GGA-PBEsol gives FeRhAl2 (space group P4/mmm) (on the lattice of FeCoAl2) an average nearest-neighbor distance of 2.428 Å and a ⟨d⟩ from the Rh site to its 8 NNs of 2.509 Å. GGA-PBEsol predicts that CrRu3N4 (space group #166) (on the lattice of Ti3CrN4) (remark: doubtful) has an average nearest-neighbor distance of 2.059 Å and a ⟨d⟩ from the Ru site to its 6 NNs of 2.106 Å. GGA-PBEsol predicts that Cd3NbAu4 (space group P4/mmm) (on the lattice of Mg3NbAu4) has an average nearest-neighbor distance of 2.823 Å and a ⟨d⟩ from the Cd site to its 12 NNs of 2.919 Å. GGA-PBEsol predicts that MgNa2SiS4 (space group #121) (on the lattice of Na2MgGeS4) has an average nearest-neighbor distance of 2.397 Å and a ⟨d⟩ from the Si site to its 4 NNs of 2.150 Å. r²SCAN predicts that RuNb5 (space group #123) (+2% biaxial strain in the (001) plane, other dimensions held) has an average nearest-neighbor distance of 2.841 Å, a min. Ru–1NN distance of 2.815 Å and a first-shell Ru bond distance (max.) of 2.815 Å. GGA-PBEsol gives CoIrZr2 (space group #166) (on the lattice of Ti2IrCo) an average nearest-neighbor distance of 2.617 Å and a ⟨d⟩ from the Zr site to its 8 NNs of 2.618 Å. HSE predicts that thortveitite-type V2Zn2O7 (-4.5% biaxial strain in the (001) plane, other dimensions held) has an average nearest-neighbor distance of 1.728 Å, a min. Zn–1NN distance of 1.937 Å and a first-shell Zn bond distance (max.) of 2.365 Å. r²SCAN gives CrB-type NbB (space group #63) (+3% biaxial strain in the (010) plane, other dimensions held) an average nearest-neighbor distance of 2.198 Å, a min. Nb–1NN distance of 2.462 Å and a first-shell Nb bond distance (max.) of 2.588 Å. r²SCAN gives Al2Ga2N3As (space group #8) (on the lattice of Ga2Al2N3P) an average nearest-neighbor distance of 1.975 Å and a ⟨d⟩ from the As site to its 4 NNs of 2.259 Å. r²SCAN gives InAl2PtSr3Ge2 (space group #38) (on the lattice of Sr3PtAl2InSn2) an average nearest-neighbor distance of 2.986 Å and a ⟨d⟩ from the Ge site to its 9 NNs of 3.197 Å. r²SCAN gives ZnIr2Sc2 (space group #71) (on the lattice of Sc2Co2Zn) an average nearest-neighbor distance of 2.502 Å and a mean distance between the Ir site and its first-shell neighbors of 2.416 Å. r²SCAN predicts that Os2PO5 (space group I41/amd) (-3% uniaxial strain along [001], other dimensions held) has an average nearest-neighbor distance of 1.725 Å, a min. P–1NN distance of 1.524 Å and a first-shell P bond distance (max.) of 1.524 Å.